First-principles data

Titanium on the zirconium site in Zr<sub>2</sub>PdSb<sub>3</sub> in P-4m2 (dopant: Ti, 25%) was studied in HSE, where its DOS within ~0.4 eV of E<sub>F</sub> equals 0.416 states/eV per atom.
Iron on the ruthenium site (next to 7 Ru and 6 Si) in Ru<sub>5</sub>Si<sub>3</sub> in Pbam (substituted fraction x = 1/20) was studied in GGA-PBEsol, where its DOS within ~0.4 eV of E<sub>F</sub> equals 0.787 states/eV per atom, its spin polarization near the Fermi level equals -6.89 %, its total spin magnetic moment of the cell equals 1.467 μ_B and its maximum atom-resolved spin moment equals 1.260 μ_B.
Within WC, Hf<sub>2</sub>AsP(11-20) in P6<sub>3</sub>/mmc (9.2 Å thick) (remark: doubtful: it includes the strain energy of another functional's geometry) is found to have an E<sub>surf</sub> of 1.93 J/m².
Within HSE, HgZn<sub>2</sub>Te<sub>3</sub>(010) in Imm2 (19.7 Å thick) is found to have a computed direct gap E<sub>g</sub>,dir of 1.589 eV.
Within r²SCAN, chlorine on the oxygen site (site 3 of 3) in Sc<sub>3</sub>NO<sub>3</sub> in P2<sub>1</sub>/m (substituted fraction x = 1/12) is found to have a substitution energy E<sub>sub</sub> of 4.74 eV.
Within GGA-PBEsol, SnC<sub>5</sub>Si<sub>2</sub> in I-4 is found to have a ΔH<sub>f</sub> of 0.49 eV atom⁻¹.
Neutral niobium on the calcium site (site 1 of 2) in Ca<sub>4</sub>HfNb<sub>3</sub>N<sub>8</sub> in R-3m (supercell size: 32 atoms, reference: pure elements) was studied in HSE (remark: doubtful: it includes the strain energy of another functional's geometry), where its formation energy equals 1.25 eV.
Titanium on the indium site in Ag<sub>2</sub>InBSe<sub>4</sub> in I-4 (substituted fraction x = 1/4) was studied in GGA-PBEsol, where its substitution energy E<sub>sub</sub> equals -0.72 eV.
NaScP<sub>2</sub>S<sub>6</sub> in Fdd2 was studied in HSE, where its computed largest gap near E<sub>F</sub> equals 3.764 eV and its computed energy gap between occupied and unoccupied states equals 3.764 eV.
Within GGA-PBEsol, tantalum on the vanadium site (site 1 of 2) in HfV<sub>2</sub>MoO<sub>6</sub> in R3 (substituted fraction x = 1/8) (remark: doubtful: two programs disagree under PBEsol) is found to have a substitution energy E<sub>sub</sub> of 1.22 eV.
Within r²SCAN, TaNb3Co4P4 in Pm is found to have a mean separation ⟨d⟩ between tantalum and its 13 closest neighbors of 2.736 angstrom and a mean separation ⟨d⟩ between niobium and its 13 closest neighbors of 2.742 angstrom.
Neutral titanium on the zirconium site in ZrTiPd<sub>2</sub>Cu<sub>2</sub>Al<sub>2</sub> in P-4m2 (32-atom simulation cell) was studied in r²SCAN, where its average outward displacement of the defect's nearest neighbors equals -0.057 angstrom and its displacement d<sub>max</sub> of the most displaced host atom equals 0.095 angstrom.